Relaxed structures from a DFT study of the aqueous oxidation of the Si-Si bond of Si(OH)2-Si on an edge of a ten-atom cage cut from silicon and capped with H, as on a (100) face (a cluster model of silicon) by H2SO5; 3 further explicit waters, its parts already together, multistep oxidation

They can include metastable forms and fragments. Learned potentials proposed many of the starting structures.

The reactants' complex (24 H, 10 O, 1 S and 10 Si atoms, singlet), relaxed in B3LYP-D4 in a continuum of water:
45
pbc="F F F"
O 1.24 1.058 -0.565
Si -0.187 0.31 -0.138
O -1.168 1.369 0.701
Si -1.27 -0.452 -2.08
Si 0.228 -1.885 -3.181
Si 0.831 -3.651 -1.756
Si -1.105 -4.833 -1.149
Si -2.604 -3.409 -0.036
Si -3.196 -1.636 -1.456
Si -1.576 -2.579 1.905
Si 0.382 -1.422 1.333
Si 1.865 -2.831 0.187
O 1.385 5.032 0.557
O 0.068 4.474 0.433
S -0.337 4.277 -1.183
O -0.441 5.6 -1.748
O -1.592 3.573 -0.973
O 0.728 3.465 -1.754
O 2.132 3.237 2.461
O -0.161 2.339 3.058
O 3.297 1.42 1.145
H 1.162 1.897 -1.079
H -1.513 2.135 0.19
H -1.621 0.705 -2.954
H 1.441 -1.123 -3.589
H -0.398 -2.442 -4.412
H 1.771 -4.566 -2.468
H -0.744 -5.974 -0.261
H -1.755 -5.39 -2.368
H -3.828 -4.173 0.345
H -4.145 -0.724 -0.76
H -3.882 -2.176 -2.663
H -1.246 -3.708 2.818
H -2.504 -1.663 2.624
H 1.033 -0.847 2.546
H 2.262 -3.972 1.058
H 3.097 -2.073 -0.167
H 1.203 5.951 0.839
H -0.573 1.978 2.234
H 1.198 2.857 2.726
H 1.968 3.97 1.812
H -0.115 1.591 3.674
H 3.434 0.61 1.663
H 2.595 1.197 0.481
H 2.64 2.482 1.95

The products' complex (24 H, 10 O, 1 S and 10 Si atoms, singlet), relaxed in B3LYP-D4 in a continuum of water:
45
pbc="F F F"
O -0.448 0.503 -2.529
Si 0.179 0.244 -1.007
O 0.435 -1.375 -0.937
Si 2.068 1.537 -0.563
Si 3.165 0.541 1.258
Si 1.944 0.757 3.252
Si 1.65 3.049 3.667
Si 0.325 3.992 1.975
Si 1.393 3.741 -0.106
Si -1.798 2.99 2.053
Si -1.591 0.69 1.63
Si -0.149 -0.311 3.195
O -0.966 0.563 0.098
O -3.001 -2.163 -1.114
S -2.424 -3.369 -0.486
O -3.322 -4.004 0.454
O -1.861 -4.277 -1.488
O -1.218 -2.87 0.414
O 1.62 -2.591 -2.912
O -2.164 -1.265 -3.388
O -0.833 -3.403 -3.874
H -0.59 1.411 -2.844
H 0.942 -1.854 -1.669
H 2.962 1.52 -1.755
H 4.484 1.205 1.455
H 3.416 -0.893 0.948
H 2.751 0.153 4.353
H 2.978 3.721 3.711
H 0.988 3.25 4.987
H 0.176 5.457 2.223
H 0.495 4.208 -1.199
H 2.6 4.614 -0.107
H -2.702 3.613 1.045
H -2.383 3.209 3.405
H -2.914 0.011 1.636
H -0.778 -0.165 4.538
H 0.024 -1.762 2.917
H -0.558 -2.32 -0.12
H 0.837 -2.981 -3.367
H 2.168 -3.346 -2.648
H -1.504 -0.539 -3.136
H -2.55 -1.602 -2.505
H -1.621 -2.058 -3.743
H -1.193 -3.865 -3.078
H -1.032 -3.964 -4.639

The reactants' complex (24 H, 10 O, 1 S and 10 Si atoms, singlet), relaxed in B3LYP-D4 in a continuum of water:
45
pbc="F F F"
O 0.899 1.529 -0.151
Si -0.459 0.637 0.462
O -1.802 1.137 -0.338
Si -0.592 1.208 2.73
Si -2.119 -0.239 3.769
Si -1.436 -2.465 3.473
Si 0.719 -2.748 4.362
Si 2.238 -1.33 3.266
Si 1.568 0.896 3.597
Si 2.271 -1.875 0.981
Si 0.124 -1.603 0.072
Si -1.416 -2.981 1.183
O -1.287 0.632 -2.954
O -0.568 1.818 -3.335
S 0.997 1.445 -3.738
O 1.582 0.861 -2.527
O 0.937 0.492 -4.829
O 1.474 2.766 -4.067
O -0.971 0.771 -6.891
O -2.872 0.427 -4.983
O 1.608 3.732 0.685
H 1.215 2.501 0.192
H -1.814 0.959 -1.312
H -1.023 2.629 2.851
H -2.178 0.086 5.221
H -3.475 -0.034 3.19
H -2.393 -3.368 4.176
H 1.145 -4.165 4.195
H 0.703 -2.439 5.819
H 3.602 -1.521 3.839
H 2.509 1.833 2.924
H 1.569 1.202 5.054
H 2.717 -3.286 0.823
H 3.232 -1 0.255
H 0.122 -1.876 -1.392
H -2.774 -2.787 0.603
H -1.028 -4.405 0.991
H -1.938 0.519 -3.735
H 1.24 1.332 -1.088
H -0.21 0.655 -6.284
H -0.872 0.075 -7.559
H -3.278 -0.451 -5.052
H -2.256 0.498 -5.758
H 1.939 4.307 -0.026
H 2.35 3.623 1.304

An intermediate (24 H, 10 O, 1 S and 10 Si atoms, singlet), relaxed in B3LYP-D4 in a continuum of water:
45
pbc="F F F"
O 0.975 -1.64 1.674
Si 0.22 -0.939 0.33
O 2.283 -0.722 -0.34
Si -0.215 -2.104 -1.671
Si 1.151 -1.281 -3.392
Si 0.885 1.045 -3.583
Si -1.361 1.467 -4.124
Si -2.744 0.683 -2.395
Si -2.444 -1.643 -2.246
Si -2.178 1.844 -0.43
Si 0.053 1.401 0.159
Si 1.376 2.21 -1.603
O -1.449 -1.272 0.848
O -1.712 -0.563 2.104
S -2.058 -1.631 3.313
O -3.342 -2.223 3.011
O -0.955 -2.586 3.327
O -2.055 -0.695 4.431
O 3.714 0.81 1.294
O 0.124 1.024 4.46
O 2.034 -0.171 3.46
H 1.659 -0.795 2.725
H 2.844 -0.145 0.259
H -0.006 -3.568 -1.48
H 2.577 -1.647 -3.179
H 0.723 -1.895 -4.682
H 1.759 1.55 -4.682
H -1.712 0.789 -5.404
H -1.566 2.931 -4.315
H -4.168 0.973 -2.741
H -3.396 -2.249 -1.277
H -2.744 -2.221 -3.588
H -2.335 3.299 -0.715
H -3.123 1.503 0.666
H 0.405 2.088 1.435
H 1.051 3.647 -1.835
H 2.828 2.132 -1.29
H -0.123 1.749 3.861
H 2.47 -0.721 4.135
H 3.657 1.749 1.058
H 3.262 0.733 2.155
H 0.343 -2.134 2.251
H -0.665 0.431 4.496
H 1.194 0.353 3.913
H 2.762 -1.565 -0.395
